Task: estimate the r2SCAN result for a fluorine-on-oxygen substitution adjacent to a magnesium-on-hafnium substitution in monoclinic HfO2.
Answer: metastable transition level above valence band (0/-1) 0.10 eV